{"compound": "CH3CNHCH adsorbed on the Ru (10-15) facet", "method": "rev-vdW-DF2", "remark": "some starts fell apart, so it may be short-lived", "shortest C–Ru bond length between adsorbate and surface [Å]": 2.11, "longest carbon-hydrogen bond length in the adsorbate [Å]": 1.11, "longest carbon-nitrogen bond length in the adsorbate [Å]": 1.40, "N-H bond length of the adsorbed species [Å]": 1.03, "d(C–C) in the adsorbate [Å]": 1.52}